compound; symmetry; functional; E_form [eV per atom]
BaBiAlS4; C2/m, monoclinic; PET-OMAD-S (machine-learned potential); -1.08
WAl; I4_1/amd, tetragonal; MACE-MPA-0 (machine-learned potential); 0.29